Calculated properties

## hexagonal Ti2InN (P6_3/mmc, hexagonal), platinum incorporated on the titanium sublattice (Pt(Ti)), 1 in every 16 substituted
r²SCAN results
substitution energy: 2.4 eV

## orthorhombic LiCa5Zn5Sn (Imm2, orthorhombic)
rVV10 results
density of states within about 0.4 eV of the Fermi level: 0.556 states/eV per atom

## cubic PdCu3N (copper palladium nitride) (Pm-3m, cubic), sulfur incorporated on the nitrogen sublattice (S(N)), 1 in every 8 substituted
r²SCAN+rVV10 results
substitution energy: 1.3 eV

## triclinic Mo4STe7 (P1, triclinic)
r²SCAN+rVV10 results
lattice constant a: 3.492 Å
lattice constant b: 6.044 Å
lattice constant c: 14.51 Å

## monoclinic Cd5HgO6 (C2/m, monoclinic), gold incorporated on the cadmium sublattice (Au(Cd)) (site 2 of 3), 1 in every 15 substituted
PBEsol results
substitution energy: 2.7 eV

## trigonal Si4GeSn3 (P3m1, trigonal), neutral antisite germanium on the silicon sublattice (Ge(Si)) (site 3 of 4), 32-atom cell, chemical potentials of the pure elements
PBEsol results
formation energy: -0.1 eV

## rhombohedral Cd2Zn3S2Se3(11-20) slab (R3m, rhombohedral), 4.0 Å slab
LDA results
ionization energy: 6.0 eV

## monoclinic AgNCO (P2_1/m, monoclinic), tungsten incorporated on the silver sublattice (W(Ag)), 1 in every 8 substituted
r²SCAN+D3(BJ)-ATM results
net spin moment of the cell: 5 μB
largest spin moment on one atom: 2.213 μB